r²SCAN+D3(BJ) gives InSbSeTe2 in C2/m (+2% uniaxial strain along [010]) (remark: without LO-TO splitting) a highest optical phonon frequency at Γ of 183 cm-1.
r²SCAN+D3(BJ)+SOC gives BaRh2As2 (barium rhodium arsenide) in I4/mmm, No. 139 (lattice fixed to that of BaRh2P2) a DOS within ~0.2 eV of EF of 0.496 states/eV per atom.